{"compound": "a-SiO₂ terminated by OH at an areal density of 4.1 nm⁻²", "system": "band of the symmetric C-H stretch of CH3 bonded to C (one mode per cell) at the reacting site after the step O-H* + O-Si(nPr)Cl2* → (O)2Si(nPr)Cl* + HCl (earlier: Si(nPr)Cl3 binds at O-H and loses Cl as HCl), 1.5 nm² cell", "method": "DFT-PBEsol", "remark": "one small patch, and a learned potential made the glass; the product may have lower forms", "d_avg of the bonds involved in the stretching mode [Å]": 1.104}
{"compound": "hydroxylated m-HfO₂(1̄11) with 2.3 terminal and 2.3 bridging OH per nm²", "system": "reaction O-H* + ZnMe2 → O-ZnMe* + CH4 (first ligand exchange), 1.31 nm² cell", "method": "rev-vdW-DF2//r2SCAN+rVV10", "remark": "r2SCAN+rVV10 missed its lab check on barriers; the reference surface relaxed to a lower form", "barrier height ΔE‡ referenced to the adsorbed reactant state [eV]": 0.85, "transition-state energy relative to the separated reactants [eV]": -0.05, "Ea,rev (from adsorbed products) [eV]": 1.32, "overall activation energy (maximum energy increase from any state to any later state, including desorption) [eV]": 0.85}
{"compound": "monoclinic ZrO2", "space_group": "P21/c", "system": "N on O's site next to Y on Zr's site, charge +1, spin 1/2, on the O site with 3 Zr at a mean 2.09 Å, about C1 symmetry, nucleus: N with 1 O at 1.38 Å, 2 Zr at 2.17 to 2.28 Å and 1 Y at 3.02 Å, part of the defect and with the most spin", "method": "DD-PBE0 on HSE06 geometries", "a_iso(¹⁴N) [MHz]": 29.7, "dipolar hyperfine coupling T of ¹⁴N (A∥ = A_iso + 2T) [MHz]": 39.4, "e²Qq/h (¹⁴N) [MHz]": -6.76, "N↑ − N↓ in the atom's Voronoi cell [electrons]": 0.766}
{"compound": "amorphous oxide with a metal composition of In:Ga:Zn = 1:4:1", "system": "Zn atom (bonded to 4 O at 1.90 to 2.00 Å), defect-free, quenched sample 5", "method": "DFT (r2SCAN)", "remark": "such values missed their lab check; a learned potential made the glass", "⁶⁷Zn quadrupole coupling constant (C_Q) [MHz]": -13.2, "asymmetry parameter η of the electric field gradient tensor": 0.49}